At the optB88-vdW level, SrAg3Ga(100) [I4mm, no. 107] (d_slab = 4.7 Å) (remark: doubtful: it includes the strain energy of another functional's geometry) shows a surface energy γ of 0.78 J m⁻².